According to SevenNet-0 (machine-learned potential), BaMgPH in P4/nmm has a C44 of 16.30 GPa, a ν_VRH of 0.301, an aggregate compressional wave velocity VP of 4.422 km s⁻¹, a transverse sound velocity vt of the polycrystalline aggregate of 2.359 km s⁻¹ and a Debye temperature ΘD from the average sound velocity of 273.6 K.

According to DFT (PBEsol), HfZr3S6Se2 in R-3m has a C44 of 26.63 GPa, a ν_VRH of 0.231, an aggregate compressional wave velocity VP of 4.026 km s⁻¹, a transverse sound velocity vt of the polycrystalline aggregate of 2.381 km s⁻¹ and a Debye temperature ΘD from the average sound velocity of 275.6 K.

According to PET-OMAD-S (machine-learned potential), ZrNb2AlC2 in P63/mmc has a C44 of 135.2 GPa, a ν_VRH of 0.228, an aggregate compressional wave velocity VP of 7.001 km s⁻¹, a transverse sound velocity vt of the polycrystalline aggregate of 4.159 km s⁻¹ and a Debye temperature ΘD from the average sound velocity of 570.6 K.

At the PET-OMat-S (machine-learned potential) level, Co7Pd2 in P-31m shows a C44 of 76.91 GPa, a ν_VRH of 0.276, an aggregate compressional wave velocity VP of 5.359 km s⁻¹, a transverse sound velocity vt of the polycrystalline aggregate of 2.982 km s⁻¹ and a Debye temperature ΘD from the average sound velocity of 432.1 K.

At the PET-OMat-S (machine-learned potential) level, Fe8RuNi in P3m1 shows a C44 of 105.8 GPa, a ν_VRH of 0.173, an aggregate compressional wave velocity VP of 5.746 km s⁻¹, a transverse sound velocity vt of the polycrystalline aggregate of 3.613 km s⁻¹ and a Debye temperature ΘD from the average sound velocity of 535.9 K.

At the PET-OMAD-S (machine-learned potential) level, Zr4PtGa in I422 shows a C44 of 34.40 GPa, a ν_VRH of 0.427, an aggregate compressional wave velocity VP of 3.963 km s⁻¹, a transverse sound velocity vt of the polycrystalline aggregate of 1.417 km s⁻¹ and a Debye temperature ΘD from the average sound velocity of 177.8 K.

According to PET-MAD-S 1.6 (machine-learned potential), MgHfZrAg in P4mm has a C44 of 55.64 GPa, a ν_VRH of 0.308, an aggregate compressional wave velocity VP of 3.722 km s⁻¹, a transverse sound velocity vt of the polycrystalline aggregate of 1.962 km s⁻¹ and a Debye temperature ΘD from the average sound velocity of 237.2 K.

At the PET-OMat-S (machine-learned potential) level, KTlZn2P2 in P-3m1 (at the lattice parameters of RbTlZn2P2) shows a C44 of 9.61 GPa, a ν_VRH of 0.262, an aggregate compressional wave velocity VP of 3.514 km s⁻¹, a transverse sound velocity vt of the polycrystalline aggregate of 1.995 km s⁻¹ and a Debye temperature ΘD from the average sound velocity of 223.8 K.

According to PET-OMAD-S (machine-learned potential), C3Si3N8 in P-6 has a C44 of 138.2 GPa, a ν_VRH of 0.241, an empirically estimated Vickers hardness of 24.14 GPa, an aggregate compressional wave velocity VP of 11.79 km s⁻¹, a transverse sound velocity vt of the polycrystalline aggregate of 6.884 km s⁻¹ and a Debye temperature ΘD from the average sound velocity of 1129 K.

At the PET-OMat-S (machine-learned potential) level, RuIrNi3Al5 in P4mm shows a C44 of 113.2 GPa, a ν_VRH of 0.278, an aggregate compressional wave velocity VP of 6.185 km s⁻¹, a transverse sound velocity vt of the polycrystalline aggregate of 3.433 km s⁻¹ and a Debye temperature ΘD from the average sound velocity of 487.8 K.

According to MACE-MPA-0 (machine-learned potential), La2CoLiC in P4/mmm has a C44 of 16.76 GPa, a ν_VRH of 0.318, an aggregate compressional wave velocity VP of 4.360 km s⁻¹, a transverse sound velocity vt of the polycrystalline aggregate of 2.253 km s⁻¹ and a Debye temperature ΘD from the average sound velocity of 273.3 K.

At the HSE06 hybrid DFT level, Pt3Si in Pm-3m shows a C44 of 77.43 GPa, a ν_VRH of 0.380, an aggregate compressional wave velocity VP of 4.448 km s⁻¹, a transverse sound velocity vt of the polycrystalline aggregate of 1.954 km s⁻¹ and a Debye temperature ΘD from the average sound velocity of 269.4 K.

At the MACE-MPA-0 (machine-learned potential) level, CaLa2ZrO6 in R-3 shows a C44 of 44.26 GPa, a ν_VRH of 0.246, an aggregate compressional wave velocity VP of 5.346 km s⁻¹, a transverse sound velocity vt of the polycrystalline aggregate of 3.103 km s⁻¹ and a Debye temperature ΘD from the average sound velocity of 411.6 K.

At the PET-OMat-S (machine-learned potential) level, YZn2Ga2 in I4/mmm shows a C44 of 37.73 GPa, a ν_VRH of 0.308, an aggregate compressional wave velocity VP of 4.266 km s⁻¹, a transverse sound velocity vt of the polycrystalline aggregate of 2.246 km s⁻¹ and a Debye temperature ΘD from the average sound velocity of 282.4 K.

At the SevenNet-0 (machine-learned potential) level, ordered Hf0.5Zr1.5SnAs in P3m1 shows a C44 of 53.27 GPa, a ν_VRH of 0.369, an aggregate compressional wave velocity VP of 4.287 km s⁻¹, a transverse sound velocity vt of the polycrystalline aggregate of 1.954 km s⁻¹ and a Debye temperature ΘD from the average sound velocity of 232.7 K.

At the PET-OMat-S (machine-learned potential) level, Mg2Hg5Se2Te5 in R3m shows a C44 of 12.69 GPa, a ν_VRH of 0.321, an aggregate compressional wave velocity VP of 2.899 km s⁻¹, a transverse sound velocity vt of the polycrystalline aggregate of 1.490 km s⁻¹ and a Debye temperature ΘD from the average sound velocity of 153.1 K.

At the DFT (PBEsol) level, CaAgPb2 in P4/nmm shows a C44 of 11.43 GPa, a ν_VRH of 0.353, an aggregate compressional wave velocity VP of 2.736 km s⁻¹, a transverse sound velocity vt of the polycrystalline aggregate of 1.304 km s⁻¹ and a Debye temperature ΘD from the average sound velocity of 148.0 K.

According to rVV10, carbon disulfide in Pa-3 has a C44 of 4.31 GPa and a ν_VRH of 0.333.

According to PET-OMat-S+D3(BJ) (machine-learned potential), ordered Li3As0.5P0.5 in P-6m2 has a C44 of 26.53 GPa, a ν_VRH of 0.144, an aggregate compressional wave velocity VP of 6.608 km s⁻¹, a transverse sound velocity vt of the polycrystalline aggregate of 4.261 km s⁻¹ and a Debye temperature ΘD from the average sound velocity of 576.4 K.

At the PET-OMat-S (machine-learned potential) level, Co3Al3Si in R-3m shows a C44 of 76.53 GPa, a ν_VRH of 0.271, an aggregate compressional wave velocity VP of 7.163 km s⁻¹, a transverse sound velocity vt of the polycrystalline aggregate of 4.014 km s⁻¹ and a Debye temperature ΘD from the average sound velocity of 570.5 K.

According to PET-MAD-S 1.6 (machine-learned potential), Hf2Ti2Cu3 in P3m1 has a C44 of 39.97 GPa, a ν_VRH of 0.310, an aggregate compressional wave velocity VP of 4.349 km s⁻¹, a transverse sound velocity vt of the polycrystalline aggregate of 2.280 km s⁻¹ and a Debye temperature ΘD from the average sound velocity of 302.5 K.

According to SevenNet-0 (machine-learned potential), NbFeAs in P-62m (remark: not the ground state) has a C44 of 49.27 GPa, a ν_VRH of 0.427, an aggregate compressional wave velocity VP of 5.359 km s⁻¹, a transverse sound velocity vt of the polycrystalline aggregate of 1.908 km s⁻¹ and a Debye temperature ΘD from the average sound velocity of 265.8 K.

According to PBEsol+SOC, HfAgZn2 in Fm-3m has a C44 of 62.56 GPa, a ν_VRH of 0.351, an aggregate compressional wave velocity VP of 4.041 km s⁻¹, a transverse sound velocity vt of the polycrystalline aggregate of 1.937 km s⁻¹ and a Debye temperature ΘD from the average sound velocity of 257.4 K.

According to optPBE-vdW, Mg2Ga2O2Se3 in P-3m1 has a C44 of 9.67 GPa and a ν_VRH of 0.354.